DFT results

transition-state theory on rev-vdW-DF2//r²SCAN+rVV10 run on Si(100)-(2×1), with one H on each dimer atom, reaction Si-H* + SiH4 → Si-SiH3* + H2 (ligand exchange on a hydrogen-ended surface), 1.18 nm² cell (remark: not checked against measurements) finished: decadic logarithm of the rate of passage over the barrier (s⁻¹ per empty site) starting from gas at 1 Torr and 100 °C = -26.2, decadic logarithm of the rate of passage over the barrier (s⁻¹ per empty site) starting from gas at 1 Torr and 200 °C = -20.0, decadic logarithm of the rate of passage over the barrier (s⁻¹ per empty site) starting from gas at 1 Torr and 300 °C = -15.9, decadic logarithm of the rate of passage over the barrier (s⁻¹ per empty site) starting from gas at 1 Torr and 400 °C = -13.0, base-10 logarithm of the forward reaction rate constant (s⁻¹) from the adsorbed complex at 100 °C = -19.7, base-10 logarithm of the forward reaction rate constant (s⁻¹) from the adsorbed complex at 200 °C = -13.1
transition-state theory on rev-vdW-DF2//r²SCAN+rVV10 run on clean Si(001)-2x1, reaction SiH4(g) → SiH3* + H* (dissociative adsorption) at neighbouring atoms of two dimers in one row (bare Ge and bare Ge), lateral cell area of 2.36 nm² (remark: r2SCAN+rVV10 missed its lab check on barriers; a state with two lone dangling bonds may have a lower, spin-polarized form) finished: decadic logarithm of the rate per available site in 1/s, from the gas phase over the barrier, at 1 Torr and 400 °C = 0.8, decadic logarithm of the rate per available site in 1/s, from the gas phase over the barrier, at 1 Torr and 600 °C = 1.3, decadic logarithm of the rate per available site in 1/s, from the gas phase over the barrier, at 1 Torr and 800 °C = 1.7, decadic logarithm of the rate per available site in 1/s, from the gas phase over the barrier, at 1 Torr and 1000 °C = 2.0, log10 of the surface reaction rate constant in s⁻¹, starting from the adsorbed state, at 400 °C = 8.0, log10 of the surface reaction rate constant in s⁻¹, starting from the adsorbed state, at 600 °C = 8.9
transition-state theory on HSE06-D3(BJ)//r²SCAN+rVV10 run on Cl-terminated Ge(001)-(2×1) except at the reaction site, reaction Ge2H6(g) → GeH3* + GeH3* (dissociative adsorption) at the two atoms of one dimer (bare Ge and bare Ge), lateral cell area of 2.56 nm² (remark: r2SCAN+rVV10 missed its lab check on barriers; a lower path may exist) finished: decadic logarithm of the rate per available site in 1/s, from the gas phase over the barrier, at 1 Torr and 300 °C = 0.8, decadic logarithm of the rate per available site in 1/s, from the gas phase over the barrier, at 1 Torr and 400 °C = 1.0, decadic logarithm of the rate per available site in 1/s, from the gas phase over the barrier, at 1 Torr and 500 °C = 1.1, log10 of the surface reaction rate constant in s⁻¹, starting from the adsorbed state, at 300 °C = 3.6, log10 of the surface reaction rate constant in s⁻¹, starting from the adsorbed state, at 400 °C = 4.9, log10 of the surface reaction rate constant in s⁻¹, starting from the adsorbed state, at 500 °C = 5.9
transition-state theory on HSE06-D3(BJ)//r²SCAN+rVV10 with a CCSD(T) cluster correction run on (101) face of low cristobalite (SiO2) bearing 4.9 F atoms per nm², etch step (*O)3SiF + ClF3(g) → (*O)2SiF2 + *OClF2 (ClF3 breaking the Si-O back bond), 1.63 nm² slab model (remark: r2SCAN+rVV10 missed its lab check on barriers; a lower path may exist) finished: log base 10 of the number of barrier crossings per second per open site from the gas at 25 °C and 1 Torr = -14.1, log base 10 of the number of barrier crossings per second per open site from the gas at 250 °C and 1 Torr = -7.8, log base 10 of the number of barrier crossings per second per open site from the gas at 600 °C and 1 Torr = -4.3, log10 k (k in s⁻¹, reaction from the adsorbed state, 25 °C) = -6.2, log10 k (k in s⁻¹, reaction from the adsorbed state, 250 °C) = 1.3
transition-state theory on RPBE//r²SCAN+rVV10 run on β-Si3N4(0001) with surface densities of 6.0 NH2/nm² and 6.0 NH/nm², etch step (*N)2Si(OH)2 + HCOOH(g) → (*N)Si(OCHO)(OH)2 + *NH (HCOOH breaking the Si-N back bond; once the site has reacted with 1 H2O; the site also has a dative bond to *NH2), A = 1.50 nm² per surface cell (remark: r2SCAN+rVV10 missed its lab check on barriers) finished: log10 of the rate in s⁻¹ at which a free site reacts over the barrier with the gas at 1 Torr, 25 °C = -50.4, log10 of the rate in s⁻¹ at which a free site reacts over the barrier with the gas at 1 Torr, 250 °C = -28.6, log10 of the rate in s⁻¹ at which a free site reacts over the barrier with the gas at 1 Torr, 600 °C = -16.9, log10 of the surface reaction rate constant in s⁻¹ at 25 °C, from the adsorbed state = -43.0, log10 of the surface reaction rate constant in s⁻¹ at 250 °C, from the adsorbed state = -19.6, log10 of the surface reaction rate constant in s⁻¹ at 600 °C, from the adsorbed state = -7.0
transition-state theory on HSE06-D3(BJ)//r²SCAN+rVV10 run on step-and-terrace 4H-SiC(000-1) surface, H-covered, with a step height of one bilayer, reaction CH3(g) + H* → CH4(g) (abstraction by a radical) at a surface Si atom at a step's edge, lateral cell area of 2.62 nm² (remark: r2SCAN+rVV10 missed its lab check on barriers) finished: decadic logarithm of the rate per available site in 1/s, from the gas phase over the barrier, at 1 Torr and 1100 °C = 4.1, decadic logarithm of the rate per available site in 1/s, from the gas phase over the barrier, at 1 Torr and 1350 °C = 4.2, decadic logarithm of the rate per available site in 1/s, from the gas phase over the barrier, at 1 Torr and 1600 °C = 4.3
transition-state theory on HSE06-D3(BJ)//r²SCAN+rVV10 run on bare (11-20) face of GaN, reaction GeH4(g) → GeH3* + H* (dissociative adsorption; GeH3 goes to the Ga atom and H to the N atom) at two bonded surface atoms (bare Ga and bare N), lateral cell size 1.14 nm² (remark: r2SCAN+rVV10 missed its lab check on barriers) finished: decadic logarithm of the rate of passage over the barrier (s⁻¹ per empty site) starting from gas at 1 Torr and 700 °C = 2.3, decadic logarithm of the rate of passage over the barrier (s⁻¹ per empty site) starting from gas at 1 Torr and 900 °C = 2.5, decadic logarithm of the rate of passage over the barrier (s⁻¹ per empty site) starting from gas at 1 Torr and 1100 °C = 2.7, base-10 logarithm of the forward reaction rate constant (s⁻¹) from the adsorbed complex at 700 °C = 9.0, base-10 logarithm of the forward reaction rate constant (s⁻¹) from the adsorbed complex at 900 °C = 9.6, base-10 logarithm of the forward reaction rate constant (s⁻¹) from the adsorbed complex at 1100 °C = 10.1